crystal; space group; system; theory; calculated electronic band gap [eV]; lab value
MoS5Se3W3; P3m1, #156; under uniaxial strain of -0.8% in the [11-20] direction; HSE06+D3(BJ); 0.93; -
AlInO3; R-3, #148; same cell size and shape as GaAlO3; HSE06; 5.50; -
Ni2YZn; R-3m, #166; -; PBEsol; 0.00; -
NiAs-type MgSe; -; -0.75% equibiaxial strain in (0001); HSE06; 3.32; unstrained MgSe (zinc blende, F-43m): band gap 4.05 eV (300 K)